Simulation summary

Ga on Zr's site next to Ta on Zr's site in monoclinic ZrO2 in P21/c was studied in HSE06 (remark: some electrons of Ga_Zr–Ta_Zr(-3) may be the host's own), where its E_bind for Fermi energy at the conduction band edge (positive if bound) equals 0.19 eV.
Within r2SCAN with HSE06 band edges, an Al-on-Ga antisite (Al_Ga) in Al3GaN4 in #8 (at the allowed chemical potentials that minimize its formation energy) (remark: Its formation energy is below zero at every Fermi level, so either the crystal takes up this defect in bulk, or a competing phase that would limit it isn't listed) is found to have a formation energy ΔE_f with the Fermi level at the center of the bandgap of -0.11 eV.
Within HSE06, Ta3LiO8 (101) in #14 (terminated by 8 O, with LiTa3 beneath, from the bulk band edges) is found to have an electron affinity of 4.70 eV.
KO3 (110) in #140 (terminated by a half-occupied layer of K, with O beneath) was studied in r2SCAN, where its K surface-atom displacement along the outward normal, referenced to the slab center equals -0.32 Å.
Within r2SCAN+rVV10, Sc2TeSe2 (010) in #71 (Sc2TeSe2-terminated, with Sc2TeSe2 beneath) is found to have a Sc surface-atom displacement along the outward normal, referenced to the slab center of -0.16 Å, a Se surface-atom displacement along the outward normal, referenced to the slab center of 0.06 Å and a Te surface-atom displacement along the outward normal, referenced to the slab center of 0.57 Å.
Within PBE0, the In-Mg pair (In_Hf–Mg_Hf) in baddeleyite-type HfO2 (remark: the host may rearrange around In_Hf–Mg_Hf(+1); the host may rearrange around Mg_Hf(+1)) is found to have an E_bind for (In_Hf-Mg_Hf)^+1 formed from In_Hf^0 + Mg_Hf^+1 (positive if bound) of 0.78 eV.
Within r2SCAN, a dilute Pt solute in Cr in Im-3m (remark: it replaces Cr) is found to have a solution energy E_sol (elemental solute reference) of -0.28 eV, a solution energy referenced to the solute chemical potential at saturation of 0.68 eV, a volume difference relative to the pure host of 7.1 Å³ per solute atom and an impurity moment μ_imp of 0.4 μB.
Within r2SCAN+rVV10, Se2S (11-1) in #5 (terminated by a half-occupied layer of Se, with Se and S beneath and, on the other side, terminated by a half-occupied layer of Se, with S beneath) is found to have an averaged surface energy E_surf of 0.24 J/m^2 and a mean surface stress (f_xx + f_yy)/2 (tension positive) of 0.2 N/m.